Formula & Symmetry & System & Method & Remark & Result \\
\hline
hexagonal SnCu$_{3}$ & P6$_{3}$/mmc & Hf atom occupying a Sn lattice site (Hf$_\text{Sn}$), 1 in 6 & r²SCAN+SOC & - & density of states within about 0.4 eV of the Fermi energy 0.296 states/eV per atom \\
rhombohedral MnTa$_{3}$Mg$_{4}$N$_{8}$ & R$\bar{3}$m & neutral Mg-on-Ta antisite defect (Mg$_\text{Ta}$), 32-atom cell & PBEsol & - & density of states within about 0.4 eV of the Fermi energy 0.243 states/eV per atom; near-E$_{F}$ spin polarization -35.08 %; M$_{tot}$ per cell 4.257 μB; highest spin moment of any atom 2.267 μB \\
tetragonal ZnAgCr$_{4}$Se$_{8}$ & I$\bar{4}$m2 & - & BEEF-vdW & - & density of states within about 0.4 eV of the Fermi energy 0.328 states/eV per atom; near-E$_{F}$ spin polarization 66.79 %; highest spin moment of any atom 2.965 μB \\
tetragonal ZnCuHf$_{4}$ & P4/mcc & neutral Zn-on-Hf antisite defect (Zn$_\text{Hf}$), 24-atom cell & r²SCAN+D3(BJ) & - & density of states within about 0.4 eV of the Fermi energy 0.912 states/eV per atom \\
monoclinic Ga$_{3}$InN$_{2}$As$_{2}$ & Pm & - & HSE06 & - & density of states within about 0.4 eV of the Fermi energy 0.065 states/eV per atom \\
tetragonal PbSn$_{3}$La$_{4}$O$_{4}$ & I4mm & - & TM & doubtful & density of states within about 0.4 eV of the Fermi energy 0.260 states/eV per atom \\
Ru2Cl5Br & Amm2 & Se substituting for Cl (site 1 of 3), 1 in 20 & rev-vdW-DF2 & - & density of states within about 0.4 eV of the Fermi energy 0.711 states/eV per atom \\
orthorhombic Al$_{4}$CuRu$_{4}$Nb & Amm2 & neutral Al-on-Ru antisite defect (Al$_\text{Ru}$) (next to 4 Al, 4 Nb and 6 Ru), 40-atom cell & PBEsol & - & density of states within about 0.4 eV of the Fermi energy 0.372 states/eV per atom \\
orthorhombic CuSbSnS$_{4}$ & Imma & P atom occupying a Sb lattice site (P$_\text{Sb}$), 1 in 4 & HSE06 & - & density of states within about 0.4 eV of the Fermi energy 0.108 states/eV per atom \\
trigonal ordered Ta$_{0.2}$Nb$_{1.8}$C & P3m1 & B atom occupying a C lattice site (B$_\text{C}$) (site 2 of 5), 20% B & AM05 & - & density of states within about 0.4 eV of the Fermi energy 0.548 states/eV per atom \\
rhombohedral Nb$_{2}$Zr$_{2}$C$_{3}$ & R$\bar{3}$m & neutral C-site vacancy (V$_\text{C}$) (next to 6 Nb), 28-atom cell & vdW-DF3-opt2 & - & density of states within about 0.4 eV of the Fermi energy 0.476 states/eV per atom \\
rhombohedral Mo$_{3}$NbHf$_{2}$ & R$\bar{3}$m & Ta atom occupying a Hf lattice site (Ta$_\text{Hf}$), 1 in 8 & r2SCAN & - & density of states within about 0.4 eV of the Fermi energy 0.583 states/eV per atom \\
rhombohedral Mo$_{4}$W$_{4}$Si$_{12}$GeC$_{19}$ & R3m & - & PBEsol & - & density of states within about 0.4 eV of the Fermi energy 0.387 states/eV per atom \\
rhombohedral Bi$_{3}$Se$_{4}$ & R$\bar{3}$m & Ge atom occupying a Bi lattice site (Ge$_\text{Bi}$) (site 2 of 2), 1 in 12 & r²SCAN+D3(BJ) & doubtful & density of states within about 0.4 eV of the Fermi energy 0.324 states/eV per atom \\
hexagonal Zn$_{3}$Co$_{2}$Sc$_{3}$ & P$\bar{6}$2m & neutral Zn-on-Sc antisite defect (Zn$_\text{Sc}$), 24-atom cell & LDA & - & density of states within about 0.4 eV of the Fermi energy 0.776 states/eV per atom \\
orthorhombic Sn$_{2}$In$_{6}$Ag$_{3}$Au$_{5}$ & Pmm2 & neutral Sn-site vacancy (V$_\text{Sn}$) (next to 1 Ag and 6 Au), 32-atom cell & r²SCAN+SOC & doubtful & density of states within about 0.4 eV of the Fermi energy 0.343 states/eV per atom \\
tetragonal AlCuNi$_{2}$ & I4/mmm & - & N12 & - & density of states within about 0.4 eV of the Fermi energy 0.369 states/eV per atom \\
AlB2-type MgB$_{2}$ & P6/mmm & - & SCAN & - & density of states within about 0.4 eV of the Fermi energy 0.210 states/eV per atom \\
orthorhombic Zn$_{5}$Ag$_{5}$Ca$_{2}$ & Pmmm & Sr atom occupying a Ca lattice site (Sr$_\text{Ca}$) (next to 10 Ag and 8 Zn), 1 in 4 & HSE06 & - & density of states within about 0.4 eV of the Fermi energy 0.372 states/eV per atom \\
orthorhombic ZnMg$_{4}$Sr & Pmma & - & vdW-DF-cx & - & density of states within about 0.4 eV of the Fermi energy 0.502 states/eV per atom \\
orthorhombic PbSnGaIn$_{9}$ & Pmm2 & - & mBEEF & doubtful: the k-mesh, or the interpolation on it, may be too coarse & density of states within about 0.4 eV of the Fermi energy 0.389 states/eV per atom \\
trigonal Cr$_{2}$Se$_{3}$ & P$\bar{3}$1c & Pt atom occupying a Cr lattice site (Pt$_\text{Cr}$) (site 2 of 3), 1 in 16 & PBEsol & - & density of states within about 0.4 eV of the Fermi energy 0.429 states/eV per atom; near-E$_{F}$ spin polarization 55.48 %; M$_{tot}$ per cell 43.65 μB; highest spin moment of any atom 2.958 μB \\
trigonal NiPt$_{2}$Co$_{3}$Si$_{3}$ & P3m1 & - & r2SCAN & - & density of states within about 0.4 eV of the Fermi energy 0.578 states/eV per atom \\
Hf3ZrIn3 & P63/m & - & r²SCAN+SOC & - & density of states within about 0.4 eV of the Fermi energy 0.647 states/eV per atom \\
orthorhombic PtSi & - & Mg atom occupying a Si lattice site (Mg$_\text{Si}$), 1 in 16 & MS0 & - & density of states within about 0.4 eV of the Fermi energy 0.221 states/eV per atom \\
tetragonal Ga$_{2}$Mg & I4/mmm & - & r²SCAN-L & - & density of states within about 0.4 eV of the Fermi energy 0.389 states/eV per atom \\
trigonal VHf$_{2}$CN$_{2}$ & P3m1 & Zr atom occupying a Hf lattice site (Zr$_\text{Hf}$) (next to 6 N), 1 in 8 & r²SCAN+SOC & doubtful: the cells may differ in a second way, such as a distortion that only some of them made, so their differences needn't come from the stated change & density of states within about 0.4 eV of the Fermi energy 0.358 states/eV per atom \\
trigonal ZnIr$_{2}$Y$_{3}$Mg$_{3}$ & P31m & Ta atom occupying an Y lattice site (Ta$_\text{Y}$), 1 in 9 & vdW-DF-cx & - & density of states within about 0.4 eV of the Fermi energy 0.661 states/eV per atom \\
triclinic W$_{5}$MoTa$_{12}$ & P$\bar{1}$ & close pair & r²SCAN+SOC & - & density of states within about 0.4 eV of the Fermi energy 0.937 states/eV per atom \\
HfCoSi & Pnma & Au substituting for Co, 1 in 8 & r2SCAN & - & density of states within about 0.4 eV of the Fermi energy 0.624 states/eV per atom \\
orthorhombic Al$_{2}$NiSr & Cmcm & - & r2SCAN & - & density of states within about 0.4 eV of the Fermi energy 0.478 states/eV per atom \\
tetragonal AgZrHf & P4/nmm & neutral Hf-site vacancy (V$_\text{Hf}$), 24-atom cell & WC & - & density of states within about 0.4 eV of the Fermi energy 0.912 states/eV per atom \\